First-principles data

1. RhRb$_{3}$H$_{6}$ (Fm$\bar{3}$m): HSE06 calculated lowest direct bandgap 4.562 eV
2. Al$_{4}$GaAs$_{4}$Sb (I$\bar{4}$m2): HSE06 calculated lowest direct bandgap 1.620 eV